Computed values

According to PBE, a (11-20) slab of rhombohedral Ca2NCl [R-3m] (10.9 Å slab) has an electron affinity (EA) of 1.66 eV. According to HSE06@PBE, a (11-20) slab of trigonal GaAlPAs [P3m1] (9.8 Å slab) has an electron affinity (EA) of 3.63 eV. According to rev-vdW-DF2, a 2D slab of rhombohedral GeSb2S2Te2 [R3m] (1 layer thick) (remark: doubtful) has an electron affinity (EA) of 4.98 eV. According to PBE, the (11-20) surface of β-NaS [P63/mmc] (8.9 Å film) has an electron affinity (EA) of 2.31 eV. At the PBE+D3(BJ) level, a (1 0 0) slab of orthorhombic Ag3PS4 [Pmn2_1] (11.3 Å slab) shows an electron affinity (EA) of 3.85 eV. At the PBEsol+D3 level, a (11-20) slab of trigonal ordered In0.5Ga0.5P [P3m1] (8.0 Å slab) shows an electron affinity (EA) of 3.79 eV. According to r2SCAN, a (1 0 0) slab of tetragonal SrPbZrTiO6 [I-4] (5.7 Å slab) has an electron affinity (EA) of 1.35 eV. At the PBE level, a (1 1 0) slab of zinc-blende HgSe [F-43m] (6.6 Å slab) shows an electron affinity (EA) of 4.70 eV. Experimentally, AlN (wurtzite, P63mc) has an electron affinity of 1.9 eV (298 K). At the PBE level, the (110) surface of AlN [F-43m] (10.9 Å film) shows an electron affinity (EA) of 3.04 eV. At the PBEsol+D3 level, a 2D slab of orthorhombic In2PBr [Pmn2_1] (2-layer slab) shows an electron affinity (EA) of 5.12 eV. At the HSE06 level, a 2D slab of Pt3Te2SSe3 (remark: doubtful) shows an electron affinity (EA) of 3.84 eV. According to r2SCAN+D4, the (001) surface of Ga2Al2SiO8 [C2/m] (7.5 Å film) has an electron affinity (EA) of 4.61 eV.